Simulation summary

the CrZrTaC₃ (010) surface [No. 44] (t_film = 4.5 Å) was studied in WC, where its work function equals 3.5 eV.

Within DFT (r2SCAN), the Sc₅ZrAu₄ (110) surface [No. 123] (t_film = 9.3 Å) is found to have a work function of 3.6 eV.

the TiCoP (010) surface [No. 62] (t_film = 3.5 Å) was studied in DFT (r2SCAN), where its work function equals 4.4 eV.

Within DFT (PBEsol), the SrSn₅ (010) surface [No. 71] (t_film = 6.9 Å) (remark: doubtful: the k-mesh, or the interpolation on it, may be too coarse) is found to have a work function of 4.0 eV.

the CrRh₂ (0001) surface [No. 194] (t_film = 6.4 Å) was studied in r2SCAN+rVV10 (remark: doubtful), where its work function equals 4.8 eV.

Within r2SCAN+SOC, the HfNb₂Ge (001) surface [No. 63] (t_film = 8.1 Å) is found to have a work function of 4.2 eV.

the LaFe₂Si (112̄0) surface [No. 166] (t_film = 8.1 Å) was studied in optPBE-vdW, where its work function equals 3.8 eV.

A (100) slab of CaZnAl (thickness t ≈ 9 Å (ordered-cell indices), Mg substitution at the outermost Al sites) was studied in DFT (PBEsol), where its work function equals 3.7 eV.

Within hybrid DFT (HSE06), a (110) slab of YScAgCu (ca. 10 Å thick) is found to have a work function of 3.4 eV.

The (100) surface of MnGa3 [P42/mnm] (9.2 Å film) was studied in DFT (PBEsol) (remark: doubtful), where its work function equals 4.2 eV.

Within DFT (PBEsol), the (110) surface of AgCu4Zn5 [P4/mmm] (8.1 Å film) is found to have a work function of 4.6 eV.

Within hybrid DFT (HSE06), a (100) slab of Pd₂ZnIn₂ (thickness ≈ 10 Å, indices referred to the ordered cell) is found to have a work function of 4.4 eV.

the Sr₃Au₂Ga₄ (001) surface [No. 12] (t_film = 16.9 Å) was studied in DFT (r2SCAN), where its work function equals 2.5 eV.

Within TM, the SrCaPtAl (112̄0) surface [No. 160] (t_film = 12.9 Å) is found to have a work function of 3.1 eV.

Within DFT (PBEsol), the BaRuV₂O₈ (101̄0) surface [No. 164] (t_film = 4.8 Å) is found to have a work function of 4.6 eV.

Within DFT (PBEsol), the YTi₂S₄I (101) surface [No. 123] (t_film = 4.1 Å) is found to have a work function of 4.6 eV.